DFT results

gas-phase Ir(Me-amd)(CO)2 + Cl -> Ir(CH3NC(CH3)NCH2)(CO)2 + HCl, Me-amd: N,N'-dimethylacetamidinate; ωB97X-D3(BJ); molar reaction entropy ΔrS at T = 298 K and p = 1 bar: 7.4 J/(mol K); ZPE correction to ΔH_rxn: -14.0 kJ mol⁻¹